DFT results

compound & space group & theory & result \\
\hline
C8H16O5Sn & C2/c & r²SCAN+rVV10 & theoretical bandgap energy 3.57 eV \\
Gd2VO4(PO4) & I-4m2 & DFT (r2SCAN) & Vzz(V) -4.85 ×10²¹ V/m²; electric field gradient asymmetry η at the vanadium nucleus 0.00; magnitude of the V quadrupole coupling constant 6.10 MHz; highest NQR transition frequency for V 1.31 MHz; Vzz(P) -0.79 ×10²¹ V/m²; electric field gradient asymmetry η at the phosphorus nucleus 0.00 \\